Calculated properties

[r²SCAN] TiN (space group Fm-3m), cleavage through a sheet of F on N sites in the (100) plane, 2.79 F per nm² or 1 per 4 primitive cells of the plane, neutral cell, cut between atomic planes 2.12 Å apart, with Ti and N outermost on both sides, with F on the relaxed surface after cleaving: WF (of the face with F) = 2.96 eV
[LDA on rescaled PBEsol geometries] cubic W (tungsten) (space group Im-3m), (322) facet, non-reconstructed, misoriented from the (211) plane (remark: not checked against measurements): WF = 4.45 eV; vs measured: W (Im-3m): work function 4.52 eV (thermionic cathode)
[GGA-PBEsol] Al(111) with one in four surface atoms substituted by Mg (remark: the added element's arrangement is assumed): WF = 3.79 eV
[LDA on rescaled PBEsol geometries] Pt (space group Fm-3m), (3 -1 1) surface, unreconstructed, vicinal to (100) (remark: not checked against measurements): WF = 5.91 eV
[RPBE on rescaled PBEsol geometries] cubic Ir (iridium) (space group Fm-3m), (110) facet, without surface reconstruction (remark: not checked against measurements): WF = 4.78 eV; vs measured: Ir (fcc, Fm-3m): work function 5.42 eV (single crystal, (110) face, field emission retarding potential)
[RPBE] Ta(110) with Mn in a quarter of its top layer (remark: the clean slab's structure differs between functionals; the added element's arrangement is assumed): WF = 4.35 eV
[r²SCAN] cubic BP (boron phosphide) (space group F-43m), (111) facet, 18.3 Å thick slab with B- and P-terminated faces, cleaved between planes 1.96 Å apart, relaxed in a (1×1) surface cell (remark: may depend on the slab's thickness): WF (on the side cut with B outermost) = 4.52 eV, WF (on the side cut with P outermost) = 5.51 eV
[r²SCAN] cubic NiAl (nickel monoaluminide) (space group Pm-3m), (210) facet, 15.4 Å thick slab with Ni- and Al-terminated faces, cleaved between planes 0.64 Å apart, relaxed in a (1×1) surface cell (remark: r2SCAN probably overstates the clean faces' magnetism): WF (on the side cut with Ni outermost) = 4.58 eV, WF (on the side cut with Al outermost) = 4.38 eV